| Crystal | Symmetry | Case | Method | Remark | Result |
|---|---|---|---|---|---|
| Li2Co3NbO8 | R-3m | magnesium-for-cobalt substitution, 1/6 substitution | DFT-PBE | - | net μ_spin per cell 0.999 μB; highest spin magnetic moment among all atomic sites 0.216 μB |
| 3C-silicon carbide | - | nitrogen-for-carbon substitution, 1/27 substitution | DFT-PBEsol | doubtful | net μ_spin per cell 0.174 μB; highest spin magnetic moment among all atomic sites 0.002 μB |
| ordered Mg0.75Zn0.25F2 | Pmmm | neutral missing magnesium atom (site 3 of 3), periodic cell with 36 atoms | DFT-PBE | doubtful | net μ_spin per cell 2 μB |
| Mg2SiO4 | Fd-3m | neutral Mg vacancy, 28-atom cell | DFT-PBE | - | net μ_spin per cell 2 μB; highest spin magnetic moment among all atomic sites 0.239 μB |